DFT results

(310) Hf$_2$CuGa$_3$ surface in Cm by r²SCAN → surface energy 1.7 J/m²
(01$\bar{1}$2) Sc$_{17}$SnB$_{36}$ surface in R$\bar{3}$m by r²SCAN → surface energy 2.3 J/m²
antipovite (Cu$_5$O$_2$(PO$_4$)$_2$), (1$\bar{1}$1) surface plane by r2SCAN+U → surface energy 0.8 J/m²
(113) Zr$_6$O$_2$N surface in Pnnm by r²SCAN → surface energy 1.8 J/m²
(112) Ir$_3$Si surface in I4/mcm by r²SCAN → surface energy 2.7 J/m²
(321) SrSm$_2$Se$_4$ surface in I$\bar{4}$2d by r2SCAN+rVV10 → surface energy 0.8 J/m²
(130) GdV$_2$O$_4$ surface in Fddd by r2SCAN+U+rVV10 → surface energy 1.8 J/m²
(221) Y$_3$Tl surface in Pm$\bar{3}$m by r²SCAN → surface energy 1.0 J/m²